According to r2SCAN+rVV10 shifted to the HSE06 gap, CsMg4AsP2 in P4/mmm has a RI at 589 nm (polarization ⊥ c) of 2.80 and a c-axis refractive index at 589 nm of 2.74.
According to r2SCAN+rVV10 shifted to the HSE06 gap, C$_6$H$_{16}$N$_6$NiS$_2$ in P-1, triclinic has an index of refraction at 589 nm along a principal axis tilted 37° from a of 1.61, a refractive index at 589 nm at 54° to the c axis of 1.86 and a refractive index for 589 nm light polarised at an angle of 48° to the b-axis of 1.92.